the hcp Ru(0001) / ThSi2-type LaSi2(100) junction, listed from the bottom up, matched at 30:3 surface cells, strained by up to 1.5%, each crystal's close-packed rows turned from the last one's by 26° | r2SCAN + Landauer transport (remark: this method missed its lab check on sharp joins of pure metals; an idealized interface) | specific resistance 2.90 fΩ m² | mean electron reflection probability (incident from the lower Ru) 85.9 % | mean electron reflection probability (incident from the upper LaSi2) 54.7 % | Landauer conductance per area 0.2421 ×10¹⁵ S/m²
AlCu (space group C2/m, No. 12), Cu-rich by 0.2 at.%, β = 125° | r2SCAN + transition-state theory with r2SCAN vibrations (remark: this method missed its lab check on diffusion in compounds; leaves out a mechanism that could be faster; a lower path may exist) | Arrhenius activation energy at 300 °C of the net-transport (not tracer) diffusivity of whole formula units (along c) 1.97 eV | log10 of the net-transport (not tracer) diffusivity of whole formula units in cm²/s at 100 °C (along c) -27.4 | log10 of the net-transport (not tracer) diffusivity of whole formula units in cm²/s at 300 °C (along c) -18.1 | log10 of the net-transport (not tracer) diffusivity of whole formula units in cm²/s at 400 °C (along c) -15.5 | prefactor of the net-transport (not tracer) diffusivity of whole formula units (along c) 0.2 cm²/s | activation volume of the net-transport (not tracer) diffusivity of whole formula units (along c) 0.60 atomic volumes
Mo self-diffusion along the coincidence interface of Mo(110) with N-terminated wurtzite AlN(000-1), 6:5 lattice match, 19.5° rotation, strains of 1.4% and -0.6% in AlN | DFT-PBEsol (remark: the same calculation in r2SCAN missed its lab check; an idealized interface) | formation energy of the Mo vacancy 0.78 eV | formation energy of the Mo self-interstitial 4.88 eV
H/Si(110) surface, H-covered everywhere but the reaction site, reaction NH3(g) → NH2* + H* (dissociative adsorption) at two bonded surface atoms (bare Si and bare Si), periodic surface cell, 1.25 nm² | RPBE//r2SCAN+rVV10 (remark: not checked against measurements) | adsorption energy before reaction (negative if bound) -0.96 eV | reaction energy (from the separated reactants to the product) -1.83 eV
lithium–arsenic neutral-atom pair in isolation, energies in the center-of-mass system, collision at zero impact parameter, lowest state found | scalar-relativistic CCSD(T) (remark: not checked against measurements) | distance of closest approach (at 1 eV) 1.698 Å | distance of closest approach (at 3 eV) 1.531 Å | distance of closest approach (at 10 eV) 1.207 Å | distance of closest approach (at 30 eV) 0.915 Å | distance of closest approach (at 100 eV) 0.659 Å | distance of closest approach (at 300 eV) 0.4582 Å
nickel–bromine neutral-atom pair in isolation, state: lowest found, energy reference: free atoms | scalar-relativistic CCSD(T) (remark: not checked against measurements) | interaction energy (1.5 Å apart) 6.375 eV | interaction energy (1.6 Å apart) 2.427 eV | interaction energy (1.8 Å apart) -1.636 eV | interaction energy (2 Å apart) -3.051 eV
gas-phase reaction Fe(C6H6)(chd) → Fe(chd) + C6H6, chd: 1,3-cyclohexadiene | ωB97M-V//PBE0-D3(BJ) (remark: not checked against measurements; unsure, as CCSD(T) disagrees) | bond dissociation enthalpy at 298 K 208.3 kJ/mol | Gibbs energy of reaction at 298 K and 1 bar 147 kJ/mol | Gibbs energy of reaction at 500 K and 1 bar 105 kJ/mol | Gibbs energy of reaction at 700 K and 1 bar 64 kJ/mol
amorphous TiO₂ with 4.1 OH/nm², reaction O-H* + MoF6 → O-MoF5* + HF (with that O pulled off the surface in the product's settled form), surface cell area 1.46 nm², p = 10 Pa | transition-state theory on ωB97M-V//r2SCAN+rVV10 (remark: not checked against measurements; one patch of a glass that a learned potential made; with estimated vibrations) | Arrhenius activation energy of desorption of the gaseous product (250 °C) 0.33 eV | log10 of the rate constant of desorption of the gaseous product in s⁻¹ (250 °C) 12.4
O-terminated TiN(111) (1 ML of O on the sites of the next N layer, with H on one third of the O atoms), C atom (in C4H12N, which has no bond to the surface; bonded to 3 H and C) of reacted BuNH2 (turned into C4H12N (with H from the slab, with no bond to the surface)), adsorbed at an areal density of 1.08/nm² | r2SCAN on r2SCAN+rVV10 geometries (remark: an idealized termination; other products may be lower; the hole is probably overscreened in this small cell; a charge-transfer final state, so the main line may lie higher) | Bader charge of C (with the core hole, counting its charge) -1.16 e | adsorbate's gain of Bader electrons with the core hole (which overstates the charge transfer) 0.57
gaseous TaHCl3, name: trichlorohydridotantalum | r2SCAN-D4//ωB97X-D3(BJ) (remark: not checked against measurements) | vertical ionization energy 7.64 eV | adiabatic ionization energy 7.27 eV | vertical electron affinity 1.34 eV | adiabatic electron affinity 1.57 eV | anion vertical detachment energy 1.99 eV
freestanding HfO₂ membrane with (111) faces and 5 cation layers, derived from the polar oIII polymorph (Pca2_1), polarized along c, with F⁻ adsorbates on the positive surface and fluorine substituted for oxygen on the negative, each at a coverage of 2 per 45 Å² | one-shot HSE06 on r2SCAN+rVV10 orbitals and geometries (remark: not checked against measurements; the k-mesh can miss a band edge) | ionisation energy (polarization's positive face) 7.26 eV | ionisation energy (polarization's negative face) 7.21 eV | electron affinity (polarization's positive face) 1.42 eV | electron affinity (polarization's negative face) 1.37 eV | calculated band gap (counting any surface states) 5.84 eV
a single Ta adatom on bare θ-TaN(0001), ending in Ta | transition-state theory on r2SCAN+rVV10 with rev-vdW-DF2's prefactor (remark: this method missed its lab check on barriers; the program warned about an electronic state; the slab's magnetism may be an artefact) | rate per path of hopping in the easiest direction (25 °C) 2e+08 s⁻¹ | rate per path of hopping in the easiest direction (100 °C) 1.2e+09 s⁻¹ | rate per path of hopping in the easiest direction (250 °C) 9.1e+09 s⁻¹ | rate per path of hopping in the easiest direction (400 °C) 2.8e+10 s⁻¹
amorphous SiO₂ with 4.1 OH/nm², reaction MeSH → SMe* + H* (by S-H scission, opening one of the surface's Si-O bonds; MeSH = methanethiol), surface cell area 1.45 nm², p = 10 Pa | transition-state theory on r2SCAN+rVV10 (remark: this method missed its lab check on sticking probabilities; a lower path may exist; one patch of a glass that a learned potential made; the product can fall back, so it assumes a further step that takes 1 s; the slab has a lower form; with estimated vibrations) | log10 of the net rate per site in s⁻¹, ignoring competing reactions (150 °C) -14.2 | log10 of the net rate per site in s⁻¹, ignoring competing reactions (250 °C) -14.0 | log10 of the net rate per site in s⁻¹, ignoring competing reactions (350 °C) -13.8 | log10 of the net rate per site in s⁻¹, ignoring competing reactions (450 °C) -13.7
C15 LaPt2 (space group Fd-3m), r2SCAN structure | r2SCAN + Boltzmann transport with a constant mean free path (remark: this method missed its lab check) | apparent carrier density from the size of the mean Hall coefficient at 295 K 0.359 ×10²² cm⁻³ | Hall mobility at 295 K per nm of mean free path 6.81 cm²/(V s)
NH3 adsorbed on Rh(211) | rev-vdW-DF2 | shortest bond from adsorbate N to surface Rh 2.14 Å | N-H bond length within the adsorbate 1.02 Å
Ni₂Si (space group Pnma, No. 62), Cu dopant on a Ni site (Cu_Ni), Wyckoff 4c site of Ni, shortest interatomic distance 2.32 Å (to Si) | r2SCAN + defect scattering theory (remark: not checked against measurements) | residual resistivity in the dilute limit (averaged over directions) 3.17 μΩ cm per at.% | residual resistivity in the dilute limit (along a) 3.16 μΩ cm per at.% | residual resistivity in the dilute limit (along b) 3.08 μΩ cm per at.% | residual resistivity in the dilute limit (along c) 3.27 μΩ cm per at.%
m-ZrO₂, native Zr interstitial (Zrᵢ), charge +1, spin 1/2, about C1 symmetry, nucleus: Zr with 7 O at 2.13 to 2.44 Å and 2 Zr at 2.57 to 2.76 Å, part of the defect and with the most spin | DD-PBE0 on HSE06 geometries | net spin on the atom (in its Voronoi cell) 0.337 electrons
Si₀.₅Ge₀.₅(100) passivated with OH on the Si end and H on the Ge end of every dimer, switching sides from one dimer to the next in the row, O atom (bonded to Mo; one of 2 alike) of intact adsorbed MoO2Cl2, adsorbed at an areal density of 0.82/nm² | r2SCAN ΔSCF on r2SCAN+rVV10 geometries (remark: its lab check passed, but had no case like this; one random arrangement of the alloy; at best metastable, as a reacted form is lower; less sure, as electrons probably drifted into a level that the hole pulls down) | core-level O 1s binding energy (from the vacuum level of the adsorbate-free surface, calibrated to one measured line) 535.14 eV
Ge(111), with one Cl on each top Ge atom, etch step (*Ge)2GeCl2 + HCl(g) → (*Ge)GeCl3 + *GeH (HCl breaking the Ge-Ge back bond; once the site has reacted with 1 HCl), 1.25 nm² cell | r2SCAN+rVV10 (remark: includes the strain of a crowded layer; other bonds change too; the saddle covers only a later part of the step) | zero-point correction to the activation barrier (from the adsorbed state) -0.10 eV | zero-point correction to the transition-state energy (relative to the separated reactants) -0.07 eV
Al₂IrLi (space group Fm-3m, No. 225), after r2SCAN structural relaxation | HSE06 + Boltzmann transport with a constant mean free path (remark: the same calculation in r2SCAN missed its lab check) | ordinary weak-field Hall coefficient at 295 K (negative if electron-like) 0.482 ×10⁻¹⁰ m³/C
aqueous-phase Si–Si bond scission by water (aided by HF) in the Si(SiH₃)F₂-SiH₃ cluster model of Si, 3 added explicit waters, c(etchant) = 1 mol/L, along the associative path | B3LYP-D4/C-PCM (remark: this method missed its lab check) | Gibbs energy rise at 25 °C (between the two points that set ωB97M-V's barrier) 113.9 kJ/mol
zinc-blende BP (space group F-43m), interstitial Cl, with the pure elements as reservoirs | DFT-HSE06 (remark: a lower state may be missing; not checked against measurements) | formation energy with Fermi level in mid gap 7.61 eV | most stable charge with Fermi level in mid gap 1 e | formation energy with Fermi level at valence band top (charge +1) 6.63 eV | formation energy with Fermi level at valence band top (charge 0) 8.01 eV
amorphous InGaZnO4 of low density (5.53 g/cm³), In atom (bonded to 6 O at 2.13 to 2.46 Å), defect-free, quenched sample 1 | LAK on r2SCAN geometries (remark: such values missed their lab check, which had only other elements; a learned potential made the glass) | quadrupole coupling C_Q of ¹¹⁵In -166 MHz
PF₃ adsorbed on the Al(CH₃)-precovered (4.9 nm⁻²), Al/Ni-terminated NiAl(110) surface, cell cross-section 1.64 nm^2 | rev-vdW-DF2 | net Bader charge on the adsorbate -0.24 e | work function change on adsorption 0.14 eV | highest harmonic wavenumber of the adsorbate 774 cm-1